Compound; Symmetry; System; Method; Remark; Result
the reaction Ti(CH3CH(CH3)O)4(g) + 3/2 [Al(N(CH3)2)3]2(g) → Al3Ti(s) + 4 CH3C(CH3)O(g) + 9 CH3NCH2(g) + 13/2 H2(g); -; -; rev-vdW-DF2; this method missed its lab check, putting depositions too far uphill; "electronic energy of reaction 21.50 eV; ΔrG at 200 °C, pi = 1 bar for every gas 6.42 eV; ΔrG at 300 °C, pi = 1 bar for every gas 3.78 eV; ΔrG at 400 °C, pi = 1 bar for every gas 1.13 eV"
GaN(0001) surface with 3/4 ML OH and 1/4 ML H2O atop the surface Ga atoms; -; etch step *Ga + *OH + HCl(g) → *Ga-Cl + H2O(g) (HCl turning OH into H2O), 1.05 nm² supercell; r2SCAN+rVV10; "not checked against measurements; a higher saddle may lie on the way; other bonds change too; the polar slab has an unscreened field; the saddle covers only a later part of the step; the saddle covers only part of the step; the saddle may be that of another motion; the surface is metastable, as it has a lower form"; transition-state energy relative to the adsorbed products 0.21 eV
gaseous YCl3(SMe2); -; -; PBE0-D3(BJ); -; "electric dipole moment 4.99 D; HOMO energy level -8.56 eV; theoretical E_gap (HOMO-LUMO) 7.25 eV; ZPVE 211.3 kJ/mol; molar entropy under standard conditions of pressure, 298 K 476 J/(mol K); harmonic frequency of the mode with the highest IR intensity 368 1/cm"
CoSi2; Fm-3m; free-standing 0.42 nm diameter [100] nanowire, 6 atoms per repeat, as Co2Si4; r²SCAN; "not checked against measurements; magnetic here, unlike the bulk, perhaps spuriously"; "excess energy with respect to bulk at 0 K 1.703 eV/atom; excess energy normalized by the nominal surface area at 0 K 2.31 J m-2"
clean Cu(110) surface after uptake of 22.3 F atoms/nm²; -; reaction F(g) → F(surface), 0.72 nm² supercell; rev-vdW-DF2//r2SCAN+rVV10; "r2SCAN+rVV10 missed its lab check; a rebuilt layer, which a real surface needn't reach"; mean reaction energy between zero coverage and this coverage -3.74 eV
rutile TiO2; -; (110) film at -0.5% biaxial strain, space group Imma, the ideal rutile cell's axes a ≤ b; GGA-PBEsol; "not checked against measurements; its symmetry isn't settled"; "a-axis lattice constant 4.588 Å; unit cell parameter b 4.588 Å; cell parameter along the c axis 2.924 Å; unit-cell volume per formula unit (V/Z) 30.78 Å^3; max. cell-angle deviation from 90° 0.5 degrees"
a-InGaO (In:Ga = 3:1); -; O atom (bonded to 3 In and 1 Ga at 1.89 to 2.36 Å), quenched sample no. 2, free of defects; HSE06 on r2SCAN geometries; "such values missed their lab check; a learned potential made the glass"; C_Q(¹⁷O) -2.56 MHz
low-density non-crystalline InGaZnO4 (mass density 5.53 g/cm³); -; Zn atom (bonded to 4 O at 1.89 to 2.10 Å), quenched sample no. 8, free of defects; LAK on r2SCAN geometries; "such values missed their lab check; a learned potential made the glass"; C_Q(⁶⁷Zn) 20.0 MHz
second transition state for hydrolysis of the In–P bond in the InP cluster model InCl2(H2O)-PH2 in water; -; "3 further explicit waters, in pure water, hydrolysis; at this point: In-P breaks"; B3LYP-D4/C-PCM; -; "r(In–P_leaving) 3.565 Å; unsigned wavenumber of the imaginary mode 45 1/cm"
isolated system of one neutral hydrogen atom and one neutral molybdenum atom; -; spin-polarized (unrestricted), lowest state found; scalar-relativistic r2SCAN; -; "net unpaired electron count at an internuclear distance of 1.2 Å 5; net unpaired electron count at an internuclear distance of 1.3 Å 5; net unpaired electron count at an internuclear distance of 1.4 Å 5"
pristine (001) facet of C54-type TiSi2; -; "surface Ti atom (bonded to H and 8 Si, and to C and Co of the adsorbate; level with the adsorbate-free surface's top heavy atom) beside intact adsorbed CoCp2, coverage = 0.64/nm2"; PBEsol ΔSCF on r2SCAN+rVV10 geometries; "its lab check passed, but had no case like this; the thin slab distorts; the surface is metastable, as it has a lower form; partly dissociated, with a bond stretched by over 18%"; Ti 2p3/2 BE shift from the substrate signal 0.52 eV
F-43m phase of InP with Te-for-P substitution at 6.25% of the P positions (doping level 1.2×10²¹ cm⁻³); -; periodic doping, neutral charge state, lattice vectors held at pristine r2SCAN+rVV10 values, SOC off; LAK on r2SCAN geometries; not checked against measurements; "zone-folding-corrected Fermi velocity ratio vF(doped)/vF(undoped band) 1.01; spectral weight retained by the unfolded band at EF 83 %; tellurium admixture in the band at the Fermi energy 1.7 %; projected weight of the undoped band on the atom to be replaced, at the Fermi surface 2.6 %"
clean Ag(111) surface after uptake of 1.2 Cl atoms/nm²; -; reaction Cl(g) → Cl(surface), 0.86 nm² supercell; rev-vdW-DF2//r2SCAN+rVV10; r2SCAN+rVV10 missed its lab check; mean reaction energy between zero coverage and this coverage -3.07 eV
slab model of the tetragonal HfO2 (110) surface (P42/nmc, free-standing, 6 cation layers); -; H2O adsorbed on both surfaces at 3 per 26 Å² each, indexed to lattice parameters 3.6, 3.6 and 5.2 Å; one-shot HSE06 on r2SCAN+rVV10 orbitals and geometries; "this method missed its lab check; some molecules are loosely bound and turn easily; sensitive to the arrangement of H; the k-mesh can miss a band edge"; ionization energy (IE) from the bulk VBM to the mean vacuum level of the two faces 6.78 eV
second transition state in the aqueous cleavage of the Si-C bond of SiF3-CH3 (a cluster model of a low-k organosilicate) by acid hydrolysis with H3O⁺; -; "2 further explicit waters, etchant at 1 mol/L, associative path; at this point: Si-O forms, Si-C breaks and 2 H transfers"; ωB97M-V/SMD//B3LYP-D4; -; "Wiberg bond order (WBO) of the silicon–carbon bond to the leaving group 0.48; intrinsic atomic orbital (IAO) charge on the Si center 2.00 e; charge of the departing C atom in the intrinsic atomic orbital basis -0.90 e"
C; Fd-3m; gallium on a carbon site at a coherent twin boundary (CTB) on (111), q = 0, impurity together with the carrier it contributes, as at high dopant concentration; PBEsol on r2SCAN geometries; not checked against measurements; E_seg at the site nearest the fault plane, negative for binding -0.360 eV